Simulation summary

Task: estimate the rev-vdW-DF2 result for Al(N(CH3)2)(C2H5) adsorbed on Al-terminated D023-ZrAl3(110) (remark: this method missed its lab check).
Answer: formation energy relative to Al(s), CH<sub>4</sub>(g), NH<sub>3</sub>(g) and H<sub>2</sub>(g) 1.19 eV

Task: estimate the optB88-vdW//rev-vdW-DF2 result for SiH<sub>2</sub>CH<sub>3</sub> on NiSi<sub>2</sub>(111) with Si termination and an Ni precoverage of 15.6 per nm² (supercell area of 1.15 nm²) (remark: the same calculation in rev-vdW-DF2 missed its lab check on clean surfaces).
Answer: formation energy w.r.t. CH<sub>4</sub>(g) + SiH<sub>4</sub>(g) + H<sub>2</sub>(g) -1.18 eV and adsorption energy difference from the bare surface (positive if weaker) -0.65 eV

Task: estimate the r2SCAN+rVV10//rev-vdW-DF2 result for CH<sub>3</sub>CHOH adsorbed on the (0001) surface of ruthenium precovered with 1.3 hfac per nm² (1.59 nm² cell, hfac: hexafluoroacetylacetonate) (remark: the same calculation in rev-vdW-DF2 missed its lab check on clean surfaces).
Answer: formation energy w.r.t. CH<sub>4</sub>(g) + H<sub>2</sub>O(g) + H<sub>2</sub>(g) 1.05 eV

Q: What does HSE06 (relaxed in HSE06) give for O-site Cl in amorphous Ga-Zn mixed oxide ([Ga]:[Zn] = 1:1) (O site, d(O–Ga) = 1.85, 1.89 Å and d(O–Zn) = 1.97 Å in the pristine structure, E<sub>F</sub> = E<sub>CBM</sub>, chemical potentials from ½Cl<sub>2</sub> and ½O<sub>2</sub>) (remark: a learned potential made the glass; not checked against measurements; one site in one model)?
A: The defect formation energy E^f[X^q] for q = +1 is 2.41 eV.